DFT results

According to DFT-r2SCAN, the MgBe2C3N6 (10-10) surface [P-3c1, #165] has an E_vac − E_VBM of 7.0 eV.

At the DFT-r2SCAN level, NiNaO2 [C2/c, #15] (remark: the magnetic order is undecided) shows a net spin moment of 0.2 Bohr magnetons per atom.

At the DFT-r2SCAN level, ScLaSr3N4 [P1, #1] shows a computed direct band gap of 1.31 eV.

At the DFT-HSE06 level, Mg2Cd3Ge5P10 [I-4] shows a net spin moment of 0.0 Bohr magnetons per atom.

At the DFT-r2SCAN level, Ru2VB [P6_3/mmc, #194] shows a net spin moment of 0.4 Bohr magnetons per atom.

At the r2SCAN+rVV10 level, Fr2SbH [I4mm, #107] shows a formation energy per atom of -0.4 eV/atom.

At the DFT-HSE06 level, MgRu2O6 [P42/mnm] shows a computed direct band gap of 1.47 eV, a density ρ of 5.66 g/cc and an energy relative to competing phases of 11 meV per atom.

At the PET-MAD, harmonic, on a structure that the potential relaxed and DFT didn't level, NbTaGe2As6 [C2/m, #12] shows a frequency of the softest zone-centre optic mode with a machine-learning interatomic potential (negative when imaginary) of 10 cm^-1, a highest Γ-point phonon frequency without LO-TO splitting (machine-learning potential) of 308 cm^-1, a phonon ω_min over cell-doubling q (ML potential, < 0 if imaginary) of -3 cm^-1 and a phonon ω_max (MLIP) of 309 cm^-1.

According to DFT-HSE06, Al3In2Sc2MnO12 [P-6m2, #187] has a computed direct band gap of 2.86 eV.

According to r2SCAN+rVV10, Rh2NiSb3 [P6_3/mcm, #193] has a formation energy per atom of -0.4 eV/atom.

At the DFT-r2SCAN level, Fe6Sr3BaO12Te2 [C2/m, #12] shows a V/N of 20 A^3/atom.

At the DFT-r2SCAN level, AlSeF7 [P3, #143] shows a formation energy per atom of -2.6 eV/atom.

According to the RPA on the bulk modulus (on r2SCAN's orbitals), CuMg [Pm-3m, #221] has a B_RPA of 72 GPa.

At the r2SCAN+rVV10 level, Nb2SiO7 [C2/c, #15] shows a density ρ of 4.51 g/cc, an energy relative to competing phases of 37 meV per atom and a cohesive energy of 6.76 eV/atom.

According to DFT-r2SCAN, Ta5B3 [I4/mcm, #140] has a density ρ of 14.76 g/cc, an energy relative to competing phases of 96 meV per atom, a cohesive energy of 7.89 eV/atom and a density of states at the Fermi energy of 0.36 per eV per atom.

According to r2SCAN+U, MoFeO3 [P6_3/mmc, #194] has a net magnetisation per magnetic atom with non-collinear spins allowed of 0.00 μB.